compound  space group  system  method  result
monoclinic ZrRbCsO₃  C2/c, No. 15  -  r²SCAN shifted to the HSE06 gap  refractive index at long wavelengths 1.77; electronic permittivity 3.14; refractive index at 589 nm 1.80; birefringence at long wavelengths 0.070; birefringence at 589 nm 0.073; Abbe number 40
monoclinic RhNi₄Co₃  C2/m, No. 12  -  DFT-r2SCAN  states at the Fermi level per eV per atom of its element (Co 3d) 0.95; states at the Fermi level per eV per atom of its element (Ni 3d) 0.85; states at the Fermi level per eV per atom of its element (Rh 4d) 0.64
RbGd2CuS4  Cmcm  -  DFT-r2SCAN  bulk modulus 56 GPa
NbZn7  Fm-3m  -  DFT-r2SCAN  field gradient Vzz (Nb) 0.00 ×10²¹ V/m²
monoclinic HfCr₂Tl₃S₆  C2/m, No. 12  -  DFT-r2SCAN  states at the Fermi level per eV per atom of its element (Tl 6s) 0.029; states at the Fermi level per eV per atom of its element (Tl 6p) 0.50; states at the Fermi level per eV per atom of its element (Cr 3d) 0.12; states at the Fermi level per eV per atom of its element (Hf 5d) 0.046; states at the Fermi level per eV per atom of its element (S 3p) 0.033
orthorhombic ZnAg₃Sr₄  Pmm2, No. 25  -  DFT-r2SCAN  interband ε2 (0.5 eV) 71; interband ε2 (0.75 eV) 45; interband ε2 (1 eV) 27; interband ε2 (1.25 eV) 20; interband ε2 (1.5 eV) 12; interband ε2 (2 eV) 9.2
orthorhombic Cu₃Y₂  Cmcm, No. 63  -  DFT-r2SCAN  shear modulus 18.1 GPa; Young's modulus 50.4 GPa; Poisson ratio 0.39; density 6.24 g/cm³; hydrostatic bulk modulus 75.6 GPa; universal anisotropy index 0.23
rhombohedral CrInTl₂Cl₆  R-3, No. 148  -  r²SCAN+U+rVV10 shifted to the HSE06 gap  theoretical onset above band gap 0.02 eV; onset of direct absorption at 10 per μm 2.50 eV; direct absorption at 589 nm 0.00 per μm; efficiency of an ideal solar cell 0.5 μm thick by direct absorption 12.6 %
cubic Ir₇Rh  Fm-3m, No. 225  193Ir Mössbauer spectroscopy  DFT-r2SCAN  mean isomer shift against Ir metal 0.12 mm/s
tetragonal ZnIr₂Nb  I4/mmm, No. 139  -  DFT-r2SCAN  mean Bader basin volume (Nb) 11.7 Å³; mean Bader basin volume (Ir) 18.6 Å³; mean Bader basin volume (Zn) 10.6 Å³
monoclinic ZrScLa₂As₄  P2/m, No. 10  -  DFT-r2SCAN  field gradient Vzz (Sc) 0.42 ×10²¹ V/m²; field gradient's asymmetry (Sc) 0.71; quadrupole coupling size (Sc) 2.25 MHz; highest NQR line (Sc) 0.457 MHz; field gradient Vzz (Zr) 1.25 ×10²¹ V/m²; field gradient's asymmetry (Zr) 0.40
CsRbTiS3  C2/m  -  r²SCAN+rVV10  distance to the next valence band 0.00 eV
hexagonal Pb₃NiEr₅  P6₃/mcm, No. 193  -  DFT-r2SCAN  states at the Fermi level 0.71 per eV per atom
BaPt(SO4)2  C2/m  -  r²SCAN shifted to the HSE06 gap  refractive index at long wavelengths 1.68; electronic permittivity 2.81; refractive index at 589 nm 1.69; birefringence at long wavelengths 0.090; birefringence at 589 nm 0.098; Abbe number 53
tetragonal Ga₅PtCa  P4/mmm, No. 123  -  DFT-r2SCAN  energy of formation -0.5 eV/atom
monoclinic ScK₃Te₃  C2/m, No. 12  -  r²SCAN+rVV10  energy of formation -1.3 eV/atom